crystal, case, method, density of states N(E) averaged over approximately EF ± 0.2 eV [states/eV per atom]
YScGa, "(100) film, about 8 Å thick (on the ordered crystal's own axes), with Al for the outermost Ga", PBEsol, 1.489